With r²SCAN+U, we obtain for the (010) facet of FeV$_3$O$_8$ in Cm (terminated by FeV$_3$O$_8$ over FeV$_3$O$_8$) a surface energy σ of 0.8 J m⁻². With r²SCAN+rVV10, we obtain for Ni2VTe3 in P21/m a d$_{interlayer}$ (bulk) of 6.78 Å and a d$_{min}$ (interlayer, atom to atom) of 3.83 Å. Calculations on the (20-1) surface of Sn2TeSe6 in C2/m (ending in 3 Se over Sn2Te) with r²SCAN+rVV10 yield a displacement of surface selenium atoms away from the middle of the slab of 0.00 Å. With r²SCAN with HSE06 band edges, we obtain for interstitial F (F$_{\mathrm{i}}$) in tetragonal ZrO$_2$ (growth conditions giving the lowest defect formation energy) a formation energy (E$_F$ = E$_g$/2) of 1.34 eV.